Relaxed structures from a DFT study of a Si vacancy near the interface of HfO2/SiO2 on Si0.5Ge0.5(001) strained to Si

They can include metastable forms and reference structures, such as a clean host or a free molecule. Learned potentials proposed many of the starting structures, and made any amorphous part.

A periodic cell (Ge40H4Hf33O130Si81), relaxed in HSE06:
288
Lattice="10.8885 0 0 0 10.8885 0 1.0953 -0.3708 38.3968" pbc="T T T"
O 2.822 2.691 0.056
O 8.278 8.084 0.106
Si 4.003 3.805 0.205
Si 9.431 9.224 0.182
Si 1.567 1.687 0.304
Si 1.939 7.017 0.27
Si 3.996 9.393 0.309
Si 7.181 6.925 0.385
Si 7.447 1.763 0.472
Si 9.074 3.568 0.501
Si 0.166 8.055 1.478
Si 2.777 0.044 1.561
Si 8.434 -0.01 1.607
Si 5.605 2.695 1.593
Si 2.987 5.438 1.605
Ge 5.562 8.155 1.592
Ge 10.925 2.736 1.718
Si 8.261 5.366 1.735
Ge 1.47 9.468 2.948
Si 4.211 1.327 2.957
Ge 1.515 4.151 3.01
Si 9.725 6.744 2.977
Ge 6.973 9.551 2.984
Ge 6.882 4.038 3.12
Ge 4.276 6.759 3.089
Ge 9.705 1.264 3.155
Si 2.871 2.69 4.344
Si 8.341 8.119 4.336
Si 5.539 -0.03 4.388
Si 0.126 5.437 4.443
Si 2.879 8.171 4.387
Si 8.313 2.68 4.471
Ge 0.173 10.779 4.541
Ge 5.579 5.395 4.59
Ge 6.929 1.297 5.816
Ge 1.563 1.374 5.845
Si 9.683 4.049 5.828
Ge 1.533 6.793 5.782
Si 4.222 9.497 5.804
Ge 4.137 3.972 5.897
Ge 7.039 6.821 5.867
Ge 9.565 9.445 5.89
Si 2.909 -0.028 7.223
Si 10.999 2.681 7.238
Si 8.354 5.385 7.247
Si 2.862 5.453 7.232
Si 5.564 8.141 7.22
Ge 11.041 8.117 7.241
Si 8.212 -0.035 7.316
Ge 5.562 2.586 7.323
Si 9.628 1.323 8.622
Ge 1.517 4.07 8.592
Si 4.234 6.777 8.594
Ge 1.54 9.511 8.615
Ge 6.965 4.036 8.651
Ge 9.671 6.771 8.66
Ge 4.26 1.14 8.813
Ge 6.78 9.515 8.769
Si 11 -0.03 9.968
Si 8.226 2.574 10.046
Si 2.967 2.79 10.029
Si 5.59 5.442 9.992
Ge 3.161 8.371 10.044
Ge 11.091 5.442 10.128
Si 8.35 8.208 10.075
Ge 4.987 10.237 10.868
Ge 1.558 1.369 11.229
Ge 9.579 4.027 11.402
Ge 6.983 6.804 11.377
Ge 1.679 6.926 11.405
Ge 6.832 1.182 11.497
Si 4.329 4.117 11.469
Si 9.702 9.557 11.468
Si 3.158 0.158 12.487
Ge 11.091 2.671 12.724
Ge 5.759 8.4 12.749
Si 3.035 5.567 12.806
Si 11.132 8.231 12.791
Si 8.367 -0.007 12.916
Si 5.688 2.772 12.887
Si 8.333 5.505 12.857
Ge 1.812 9.671 13.886
Ge 1.603 4.136 13.994
Si 4.297 1.369 14.146
Ge 9.794 1.304 14.238
Si 9.766 6.869 14.155
Ge 4.328 7.018 14.243
Ge 7.013 4.141 14.327
Ge 7.109 9.554 14.47
Si 10.944 5.254 15.342
Si 0.661 0.221 15.403
Si 2.672 2.558 15.35
Si 8.762 2.996 15.503
Si 3.363 8.847 15.482
Si 5.135 10.499 15.493
Si 5.92 5.853 15.612
Si 8.335 7.872 15.765
O 1.596 1.459 15.897
O 9.869 4.135 15.934
O 7.164 6.789 16.085
H 0.805 5.895 16.441
O 3.12 3.344 16.7
O 8.231 2.238 16.846
O 11.322 10.231 16.767
H 5.37 0.08 16.888
O 5.152 5.524 17.015
O 2.595 8.697 16.954
O 9.016 8.13 17.243
Si 1.385 9.399 17.797
Si 2.645 3.434 18.244
O 6.534 3.651 18.16
Si 7.903 2.799 18.326
O 10.119 5.973 18.319
O 1.126 4.038 18.369
Si 5.36 4.735 18.405
Si 9.883 7.563 18.5
O 11.322 8.302 18.51
O 9.274 3.548 18.8
O 2.72 1.968 18.889
O 3.879 4.275 18.904
O 2.035 10.33 18.95
Si 10.567 4.548 18.959
O 7.471 1.616 19.316
O 5.98 5.632 19.604
Si 2.114 0.81 19.817
O 9.101 7.815 19.928
O 0.606 1.296 20.194
O 6.695 10.152 20.292
O 10.778 4.767 20.534
Si 7.562 0.621 20.573
O 9.158 0.323 20.743
Si 6.416 5.243 21.117
O 2.971 0.63 21.169
Si 10.43 1.077 21.363
O 7.858 4.589 21.395
Si 9.243 8.036 21.532
Hf 6.033 8.857 21.609
O 5.312 4.218 21.751
O 6.407 6.712 21.823
O 10.395 8.996 21.944
O 7.115 1.26 21.977
O 3.282 5.815 21.992
Hf 9.753 4.513 22.136
O 10.072 2.461 22.206
O 4.194 8.281 22.206
O 7.889 8.606 22.337
O 9.351 6.621 22.375
O 2.893 3.199 22.489
Si 3.923 4.425 22.514
O 1.599 7.762 22.474
O 11.077 0.327 22.648
Si 3.057 7.243 22.696
O 5.455 10.305 22.904
Hf 3.175 1.087 23.082
O 11.311 4.847 23.471
Hf 0.739 9.287 23.455
Hf 7.611 6.679 23.639
O 2.636 10.016 23.602
Hf 6.617 0.892 23.86
O 4.923 1.975 23.904
O 1.625 1.867 24.034
O 3.875 4.653 24.169
O 6.507 5.056 24.151
Hf 10.474 1.592 24.263
O 8.445 2.032 24.332
O 8.89 4.911 24.259
O 3.386 7.263 24.369
O 5.918 7.651 24.375
Hf 1.882 3.875 24.498
Hf 4.481 9.241 24.455
O 11.497 7.874 24.984
O 10.68 -0.225 25.056
Hf 10.458 6.077 25.05
O 8.759 7.478 25.104
O 6.26 10.194 25.223
Hf 7.536 3.654 25.342
Hf 5.078 5.962 25.317
O 3.752 0.365 25.408
O 11.043 3.102 25.581
O 1.409 5.526 25.776
O 6.611 1.719 25.856
Hf 4.571 2.222 26.04
O 2.749 3.047 26.213
O 5.619 4.047 26.254
Hf 2.19 7.355 26.337
O 3.744 8.811 26.355
O 6.732 6.303 26.66
O 3.786 6.063 26.834
O 8.651 9.8 26.848
O 9.819 6.031 26.927
Hf 6.867 -0.214 27.086
Hf 8.337 7.611 27.108
Hf 10.569 10.468 27.113
O 1.499 0.809 27.188
O 8.018 3.786 27.241
O 1.316 9.155 27.204
Hf 3.059 10.503 27.248
O 9.969 1.493 27.377
Hf 0.969 2.745 27.483
O 4.731 0.931 27.683
O 6.547 8.856 27.896
Hf 6.542 4.947 28.224
O 1.972 6.931 28.394
O 10.006 7.956 28.355
O 7.297 1.169 28.513
O 10.42 3.945 28.531
O 2.275 3.81 28.646
Hf 8.907 2.529 28.714
O 4.942 3.705 28.792
Hf 3.407 5.497 28.819
O 8.057 6.199 28.873
Hf 9.989 5.887 29.076
O 5.246 6.425 29.172
O 2.804 9.743 29.212
O 10.657 10.355 29.193
Hf 0.86 8.536 29.31
Hf 5.629 1.91 29.534
O 0.95 1.895 29.692
O 7.326 3.489 29.744
Hf 5.801 8.359 29.723
O 5.44 10.509 29.981
O 3.763 1.533 30.229
O 11.095 6.957 30.444
Hf 2.387 2.994 30.53
O 9.296 1.89 30.599
O 2.927 5.129 30.703
O 7.404 8.223 30.715
Hf 10.922 0.506 30.912
Hf 3.648 10.392 30.859
O 9.569 4.661 31.096
O 4.451 8.506 31.234
O 0.918 9.376 31.219
O 5.882 2.515 31.584
Hf 7.957 3.255 31.735
O 1.973 0.861 31.932
O 1.097 3.707 31.992
Si 10.614 4.507 32.307
Si 7.742 8.418 32.279
O 3.54 3.407 32.392
O 7.104 4.932 32.436
O 9.2 7.857 32.535
Hf 11.187 7.881 32.483
O 9.909 0.111 32.606
O 2.428 7.233 32.595
O 7.497 9.964 32.653
Hf 2.547 5.205 32.788
Si 4.855 2.615 32.852
O 11.271 5.827 32.948
O 7.846 1.718 32.965
O 3.241 9.854 33.032
O 6.542 7.601 33.102
O 4.272 1.135 33.209
Si 8.442 0.259 33.258
Si 2.765 0.486 33.323
O 4.762 5.969 33.279
Hf 4.086 7.969 33.3
O 9.819 3.586 33.417
Si 6.409 5.953 33.439
O 5.437 3.315 34.204
O 11.196 8.709 34.289
O 1.938 0.782 34.638
O 2.472 5.213 34.747
O 8.294 0.07 34.88
O 7.206 5.847 34.857
Si 10.014 3.425 35.078
O 3.449 7.62 35.157
O 11.533 2.87 35.443
O 8.819 2.496 35.599
O 9.657 4.899 35.615
O 9.28 7.444 35.61
O 3.502 2.51 35.688
Si 5.125 2.774 35.727
Si 10.773 8.122 35.722
O 6.22 1.557 35.836
Si 1.973 1.929 35.792
Si 8.507 6.04 35.822
Si 2.475 6.456 35.776
Si 7.831 1.237 35.894
O 11.857 6.978 36.068
O 5.446 3.743 37.002
O 10.817 9.176 36.989
O 1.884 1.207 37.239
O 2.884 5.875 37.241
O 7.893 5.935 37.32
O 8.14 0.778 37.4
H 5.714 9.591 37.481
H 10.627 3.615 37.56
O 3.969 7.921 38.263

A periodic cell (Ge80H8Hf66O260Si163, charge +1, net moment 1 μB), relaxed in HSE06:
577
Lattice="10.8885 10.8885 0 -10.8885 10.8885 0 1.0953 -0.3708 38.3968" pbc="T T T"
O -8.058 13.599 0.046
O 2.834 13.607 0.037
O -2.592 8.094 0.097
O -2.586 18.988 0.088
Si 1.951 7.033 0.247
Si -1.446 9.241 0.157
Si 4.014 9.422 0.247
Si -6.878 14.716 0.182
Si 4.016 14.721 0.178
Si -1.442 20.137 0.156
Si 1.577 1.705 0.288
Si -6.885 9.42 0.28
Si 1.583 12.599 0.28
Si 1.951 17.925 0.252
Si -3.695 6.939 0.364
Si 7.456 12.668 0.448
Si -3.689 17.835 0.359
Si -1.803 3.59 0.468
Si -3.43 12.674 0.454
Si -1.798 14.486 0.47
Si 0.184 8.079 1.453
Ge 5.582 8.204 1.541
Si -8.098 10.956 1.545
Si 2.811 10.96 1.517
Si 0.185 18.975 1.459
Si 2.994 5.459 1.585
Ge -5.31 8.19 1.559
Si -2.439 10.902 1.584
Si 8.446 10.903 1.585
Si -5.268 13.615 1.571
Si 5.622 13.612 1.566
Si 3 16.35 1.586
Ge 0.043 2.767 1.691
Si -2.61 5.38 1.712
Ge 0.054 13.662 1.685
Si -2.604 16.281 1.709
Si -1.147 6.763 2.946
Ge -9.404 9.496 2.932
Ge 1.513 9.494 2.894
Si -6.66 12.244 2.93
Si 4.229 12.247 2.926
Ge 1.522 4.169 2.988
Ge 4.285 6.822 3.029
Ge -3.899 9.574 2.96
Ge 6.984 9.579 2.961
Ge 1.527 15.067 2.988
Si -1.147 17.665 2.951
Ge -1.175 1.294 3.125
Ge -3.996 4.06 3.094
Ge -6.603 6.803 3.053
Ge -1.162 12.187 3.115
Ge -3.993 14.966 3.086
Si -2.526 8.138 4.308
Si -8.007 13.601 4.319
Si 2.894 13.615 4.32
Si -2.53 19.042 4.317
Si -2.566 2.704 4.447
Si 0.136 5.459 4.418
Si -7.99 8.208 4.373
Si 2.892 8.204 4.366
Si -5.326 10.892 4.357
Si 5.55 10.89 4.362
Si -2.554 13.609 4.425
Si 0.145 16.363 4.417
Ge -5.293 5.441 4.537
Ge 5.593 5.476 4.513
Ge -10.71 10.813 4.508
Ge 0.232 10.816 4.46
Ge 1.574 1.379 5.822
Si -1.197 4.07 5.803
Ge 4.158 4.066 5.804
Ge -3.847 6.843 5.839
Ge 1.547 6.813 5.759
Ge 7.038 6.863 5.839
Si -6.635 9.535 5.784
Ge -1.236 9.484 5.796
Si 4.234 9.535 5.786
Ge -3.922 12.22 5.765
Ge 6.94 12.209 5.794
Ge 1.584 12.286 5.808
Si -1.192 14.977 5.791
Ge 1.548 17.718 5.763
Ge 9.575 9.492 5.874
Ge 4.156 14.929 5.857
Si 0.12 2.696 7.201
Si -2.519 5.415 7.214
Si 2.854 5.46 7.201
Ge 0.157 8.124 7.211
Si -5.287 8.186 7.196
Si 5.569 8.178 7.206
Si -7.954 10.889 7.202
Si -2.545 10.898 7.186
Si 2.92 10.899 7.204
Ge -5.29 13.604 7.179
Si 0.144 13.619 7.187
Si -2.516 16.325 7.204
Si 2.879 16.388 7.215
Ge 0.171 19.05 7.216
Si 8.207 10.879 7.306
Ge 5.591 13.556 7.258
Ge -3.915 4.085 8.629
Ge 1.517 4.073 8.579
Si -6.622 6.812 8.589
Si 4.249 6.777 8.554
Ge -3.875 9.525 8.588
Ge -9.336 9.551 8.615
Ge 1.532 9.551 8.583
Si 9.642 12.226 8.593
Ge -6.635 12.257 8.632
Si -1.2 12.251 8.569
Ge -3.901 14.973 8.595
Ge 1.513 15.011 8.57
Ge -1.217 17.707 8.634
Ge -1.211 6.781 8.656
Ge 4.222 12.194 8.729
Ge 6.783 9.532 8.775
Si 2.929 2.79 9.994
Si 5.566 5.421 9.963
Si -7.942 8.175 9.98
Si -2.532 8.193 10.038
Si 8.345 8.224 10.034
Ge 3.034 8.254 10.001
Ge -5.22 10.904 10.032
Si 0.115 10.877 9.957
Si 10.987 10.87 9.971
Si 8.278 13.53 10.003
Si -2.556 13.574 9.979
Si 2.925 13.733 9.991
Si 5.593 16.35 10.005
Ge 0.174 5.412 10.061
Ge 0.172 16.356 10.066
Ge 5.225 10.718 10.484
Ge 1.537 1.36 11.243
Ge 1.601 12.23 11.212
Ge 6.979 6.781 11.302
Ge -1.3 4.04 11.431
Si 4.292 4.098 11.437
Ge -3.912 6.812 11.396
Ge 1.606 6.854 11.422
Ge -6.589 9.514 11.415
Si -1.189 9.539 11.429
Ge -1.258 14.954 11.397
Ge 1.596 17.749 11.431
Si 9.681 9.549 11.454
Ge 6.936 12.209 11.537
Ge -3.857 12.261 11.498
Si 4.303 15.015 11.453
Si 3.255 10.941 12.381
Si -7.969 10.971 12.649
Ge 0.164 2.64 12.71
Ge 0.201 13.509 12.703
Si -2.564 5.5 12.832
Si 2.979 5.495 12.806
Si 0.211 8.213 12.788
Si 2.992 16.418 12.823
Si 0.175 19.087 12.801
Ge 5.819 8.101 12.949
Ge -5.211 8.18 12.913
Si -2.544 10.819 12.897
Si 8.356 10.853 12.925
Si -5.273 13.621 12.868
Si 5.657 13.689 12.903
Si -2.605 16.365 12.864
Ge 1.836 9.632 13.829
Ge 1.558 4.077 14.019
Ge -9.272 9.609 14.048
Ge 1.579 14.968 13.998
Si -6.649 12.201 14.15
Si 4.29 12.203 14.098
Si -1.158 6.859 14.169
Ge -1.107 12.14 14.213
Si -1.161 17.701 14.156
Ge -3.894 4.165 14.332
Ge 4.237 6.89 14.318
Ge 9.761 12.186 14.271
Ge -3.911 14.962 14.315
Ge 4.217 17.785 14.386
Ge -3.847 9.527 14.474
Ge 7.094 9.517 14.482
Si 0.025 5.24 15.35
Si 2.665 13.394 15.342
Si 0.026 16.087 15.34
Si 2.642 2.509 15.376
Si 0.663 11.062 15.364
Si 0.556 0.193 15.532
Si -2.17 2.998 15.502
Si -7.613 8.805 15.533
Si 3.341 8.807 15.477
Si -5.821 10.454 15.506
Si 5.116 10.466 15.478
Si -2.146 13.821 15.494
Si -5.025 5.801 15.666
Si 5.901 5.762 15.652
Si 8.323 7.796 15.791
Si -2.607 7.851 15.774
O 1.571 1.405 15.92
O -1.057 4.129 15.937
O 1.585 12.296 15.879
O -1.056 14.973 15.919
O 7.136 6.726 16.083
O -3.812 6.804 16.08
H 0.787 5.876 16.444
H 0.766 16.742 16.436
O 3.101 3.303 16.713
O 0.419 10.165 16.709
O 3.122 14.168 16.694
O -2.686 13.07 16.83
O 8.185 13.118 16.834
O 2.576 8.659 16.938
H -5.574 10.938 16.893
H 5.368 10.933 16.87
O 0.344 21.163 16.939
O 5.137 5.458 17.049
O -8.364 8.698 17.011
O 5.15 16.329 17.075
O -1.917 8.082 17.247
O -1.9 18.957 17.261
Si 1.352 9.353 17.778
Si 1.329 20.27 17.891
Si 2.628 14.26 18.24
O -4.368 14.476 18.16
O 6.51 14.461 18.234
Si 2.626 3.377 18.262
O -0.795 5.922 18.315
Si -2.999 13.624 18.323
Si 7.892 13.628 18.342
O 1.109 14.873 18.345
O -0.795 16.803 18.318
O 1.111 3.99 18.376
Si 5.347 4.663 18.44
Si -1.037 7.511 18.498
O 0.402 8.251 18.474
Si 5.342 15.549 18.466
Si -1.036 18.387 18.53
O 0.396 19.132 18.554
O -1.622 3.489 18.8
O -1.623 14.372 18.779
O 3.864 4.206 18.93
O 1.989 10.284 18.931
O -8.187 12.788 18.882
O 2.692 12.788 18.865
O 3.85 15.091 18.93
Si -0.339 4.5 18.968
Si -0.336 15.376 18.957
O -8.879 10.266 19.053
O -3.426 12.437 19.303
O 7.49 12.407 19.291
O -4.933 5.584 19.639
O 5.976 5.566 19.62
Si 2.087 11.645 19.814
O -1.802 7.773 19.928
Si -8.781 11.667 19.866
O -1.827 18.641 19.944
O 0.606 1.288 20.227
O 0.584 12.143 20.191
O -4.204 10.102 20.292
O 6.703 10.085 20.297
O -0.125 4.729 20.537
O -0.121 15.595 20.527
Si 7.569 11.444 20.575
Si -3.338 11.459 20.577
O -1.742 11.167 20.746
O 9.166 11.164 20.753
Si -4.475 5.2 21.147
Si -4.472 16.083 21.138
O -7.908 11.508 21.204
O 2.95 11.469 21.159
Si -0.467 1.046 21.384
O -3.032 4.545 21.404
Si -0.474 11.925 21.368
O -3.03 15.427 21.4
Si -1.65 8.001 21.533
Si -1.652 18.885 21.545
Hf -4.861 8.818 21.623
Hf 6.031 8.811 21.63
O -4.479 6.675 21.838
O 6.415 6.671 21.826
O -5.579 15.063 21.77
O 5.312 15.058 21.773
O -0.489 8.957 21.924
O -0.488 19.841 21.925
O 3.282 5.775 21.997
O -3.785 12.11 21.973
O 7.112 12.101 21.966
O 3.285 16.664 21.994
Hf -1.137 15.361 22.145
O -0.827 2.428 22.225
Hf -1.139 4.479 22.152
O -6.701 8.244 22.202
O 4.184 8.242 22.183
O -0.825 13.31 22.208
O -2.998 8.576 22.341
O -1.543 6.588 22.376
O 7.892 8.569 22.359
O -1.537 17.469 22.383
O 2.886 3.167 22.513
Si 3.919 4.389 22.532
O 1.592 7.72 22.473
O 2.886 14.048 22.484
Si 3.917 15.271 22.522
O 1.594 18.607 22.477
O 0.178 11.177 22.649
O 0.173 0.288 22.665
Si 3.053 7.208 22.693
Si 3.054 18.093 22.697
O -5.438 10.272 22.909
O 5.44 10.275 22.903
Hf -7.715 11.944 23.124
Hf 3.167 11.938 23.076
O 0.421 4.822 23.475
Hf 0.732 9.248 23.451
O 0.422 15.702 23.469
Hf 0.733 20.137 23.455
O -8.261 9.974 23.608
O 2.627 9.978 23.596
Hf -3.276 6.653 23.651
Hf -3.275 17.539 23.651
Hf 6.61 11.749 23.855
Hf -4.275 11.75 23.863
O -5.96 12.845 23.912
O 4.915 12.831 23.894
O 1.61 1.835 24.048
O 1.62 12.717 24.033
O 3.872 4.626 24.182
O -4.385 5.028 24.151
O 3.868 15.5 24.175
O -4.384 15.917 24.153
Hf -0.424 1.557 24.282
O -2.002 4.883 24.264
Hf -0.419 12.443 24.268
O -2.449 12.887 24.328
O 8.435 12.889 24.332
O -2 15.765 24.264
O 3.385 7.238 24.366
O -4.973 7.625 24.374
O 5.914 7.629 24.363
O 3.386 18.113 24.369
Hf 1.875 3.846 24.506
Hf -6.411 9.206 24.456
Hf 4.471 9.217 24.46
Hf 1.875 14.727 24.501
O 0.607 7.842 24.983
O 0.607 18.728 24.984
Hf -0.432 6.046 25.059
O -2.126 7.455 25.108
O -0.215 10.627 25.056
O 10.673 10.624 25.063
Hf -0.431 16.932 25.055
O -2.126 18.34 25.107
O -4.641 10.169 25.228
O 6.254 10.168 25.22
Hf 5.076 5.94 25.318
Hf -3.356 14.512 25.342
Hf 7.528 14.512 25.343
Hf 5.073 16.819 25.316
O -7.148 11.238 25.392
O 3.745 11.222 25.398
O 0.146 3.081 25.587
O 0.149 13.959 25.579
O 1.407 5.499 25.784
O 1.408 16.382 25.777
O -4.277 12.58 25.861
O 6.601 12.58 25.851
Hf -6.316 13.093 26.046
Hf 4.564 13.085 26.029
O 2.746 3.018 26.218
O 2.742 13.904 26.215
Hf 2.187 7.33 26.338
O -5.27 14.913 26.256
O 5.612 14.907 26.253
Hf 2.187 18.215 26.338
O -7.151 8.787 26.351
O 3.741 8.785 26.357
O -4.16 6.277 26.655
O 6.73 6.282 26.655
O 3.786 6.04 26.834
O -2.246 9.777 26.848
O 8.641 9.776 26.848
O 3.785 16.927 26.835
O -1.073 6.005 26.933
O -1.068 16.895 26.93
Hf -2.557 7.59 27.111
Hf 8.335 7.59 27.11
Hf -0.328 10.441 27.114
Hf 10.56 10.438 27.117
Hf -4.03 10.652 27.089
Hf 6.858 10.651 27.084
O 1.489 0.784 27.185
O -2.875 3.763 27.238
O 1.31 9.13 27.2
Hf -7.839 10.481 27.239
Hf 3.05 10.48 27.244
O 1.49 11.671 27.184
O -2.871 14.653 27.238
O 1.312 20.018 27.2
O -0.928 1.466 27.37
O -0.927 12.356 27.373
Hf 0.965 2.721 27.488
Hf 0.966 13.608 27.486
O -6.163 11.791 27.677
O 4.721 11.799 27.675
O -4.347 8.829 27.894
O 6.539 8.831 27.89
Hf -4.349 4.927 28.224
Hf -4.348 15.815 28.222
O -0.883 18.828 28.349
O 1.971 6.909 28.394
O -0.886 7.937 28.352
O 1.969 17.795 28.392
O -0.474 3.921 28.531
O -3.596 12.036 28.515
O 7.29 12.037 28.508
O -0.472 14.811 28.529
O 2.272 3.791 28.646
O 2.272 14.678 28.645
Hf -1.985 13.396 28.71
Hf 8.902 13.394 28.708
Hf 3.406 5.476 28.817
O -5.949 14.569 28.786
O 4.938 14.578 28.794
Hf 3.407 16.363 28.819
O -2.836 6.181 28.873
O -2.832 17.069 28.87
Hf -0.904 5.864 29.076
Hf -0.901 16.754 29.074
O -5.643 6.404 29.172
O 5.247 6.401 29.171
O -8.087 9.723 29.201
O 2.798 9.724 29.206
O -0.237 10.335 29.193
O 10.653 10.334 29.196
Hf 0.858 8.516 29.306
Hf 0.862 19.405 29.305
Hf -5.262 12.777 29.533
Hf 5.624 12.78 29.527
O 0.95 1.874 29.687
Hf -5.089 8.339 29.721
Hf 5.8 8.338 29.718
O 0.948 12.762 29.686
O -3.563 14.361 29.739
O 7.325 14.359 29.737
O -5.454 10.489 29.978
O 5.434 10.489 29.972
O -7.128 12.402 30.227
O 3.761 12.403 30.226
O 0.204 6.94 30.442
O 0.205 17.831 30.441
Hf 2.385 2.975 30.529
Hf 2.384 13.864 30.529
O -1.594 12.764 30.598
O 9.294 12.762 30.596
O 2.927 5.111 30.701
O -3.483 8.215 30.711
O 7.407 8.214 30.706
O 2.922 16 30.702
Hf -7.249 10.372 30.85
Hf 3.643 10.373 30.85
Hf 0.031 11.377 30.909
Hf 10.92 11.378 30.91
O -1.321 4.648 31.089
O -1.319 15.538 31.086
O -6.445 8.487 31.226
O 4.446 8.488 31.225
O 0.92 9.361 31.214
O 0.93 20.25 31.213
O -5.007 13.39 31.578
O 5.881 13.388 31.575
Hf -2.932 14.131 31.729
Hf 7.955 14.13 31.727
O 1.974 0.85 31.929
O 1.973 11.738 31.927
O 1.095 3.692 31.988
O 1.094 14.58 31.99
Si -0.276 4.494 32.3
Si -3.147 8.408 32.276
Si 7.743 8.409 32.271
Si -0.275 15.384 32.298
O 3.538 3.392 32.389
O -3.785 4.92 32.426
O 3.538 14.281 32.388
O -3.783 15.809 32.427
O -1.69 7.843 32.533
Hf 0.298 7.866 32.473
O -1.687 18.736 32.53
Hf 0.3 18.756 32.472
O 2.427 7.219 32.588
O 7.495 9.953 32.648
O -0.981 10.987 32.605
O 9.908 10.987 32.605
O 2.428 18.107 32.591
O -3.393 9.951 32.657
Hf 2.545 5.192 32.781
Si -6.034 13.492 32.845
Si 4.855 13.49 32.842
Hf 2.546 16.08 32.783
O 0.381 5.812 32.944
O 0.382 16.702 32.943
O -7.644 9.844 33.026
O 3.243 9.843 33.024
O -3.045 12.596 32.964
O 7.844 12.596 32.963
O -4.351 7.589 33.093
O 6.54 7.591 33.09
O -6.613 12.014 33.214
O 4.275 12.012 33.209
O 4.762 5.957 33.275
Hf -6.801 7.957 33.29
Hf 4.087 7.957 33.287
Si -2.447 11.137 33.256
Si 8.44 11.137 33.252
Si -8.119 11.364 33.318
Si 2.769 11.364 33.315
O 4.76 16.843 33.275
O -1.074 3.575 33.409
Si -4.481 5.94 33.429
Si 6.409 5.943 33.428
O -1.076 14.467 33.406
O -5.446 14.201 34.191
O 5.444 14.199 34.188
O 0.314 8.705 34.275
O 0.317 19.596 34.273
O 1.942 0.775 34.634
O 1.942 11.667 34.63
O 2.469 5.207 34.743
O 2.468 16.097 34.746
O -3.68 5.839 34.847
O -3.678 16.733 34.846
O -2.594 10.956 34.88
O 8.29 10.952 34.876
Si -0.875 3.42 35.067
O 3.449 7.619 35.147
Si -0.875 14.313 35.064
O 3.45 18.507 35.15
O 0.644 2.865 35.434
O 0.643 13.757 35.43
O -1.229 4.896 35.605
O -1.605 7.445 35.599
O -2.071 13.39 35.596
O 8.819 13.383 35.596
O -1.226 15.79 35.6
O -1.602 18.339 35.597
O 3.503 2.514 35.68
Si -0.111 8.122 35.706
O 3.504 13.407 35.675
Si -5.762 13.667 35.714
Si 5.128 13.668 35.711
Si -0.109 19.016 35.705
Si 1.976 1.929 35.778
Si -2.377 6.039 35.805
Si 2.474 6.455 35.762
O -4.669 12.449 35.836
O 6.218 12.449 35.835
Si 1.976 12.823 35.773
Si -2.374 16.933 35.802
Si 2.474 17.345 35.765
Si -3.058 12.129 35.885
Si 7.829 12.123 35.882
O 0.97 6.979 36.064
O 0.97 17.871 36.065
O -0.067 9.187 36.966
O -5.44 14.646 36.982
O 5.454 14.651 36.976
O -0.061 20.082 36.965
O 1.892 1.212 37.23
O 2.89 5.882 37.229
O 1.893 12.106 37.225
O 2.886 16.773 37.234
O -2.988 5.943 37.307
O -2.985 16.835 37.305
H -5.18 9.624 37.449
H 5.706 9.602 37.4
O -2.75 11.675 37.395
O 8.136 11.665 37.391
H -0.239 3.651 37.536
H -0.242 14.545 37.534
O -6.904 7.937 38.243
O 3.985 7.935 38.244
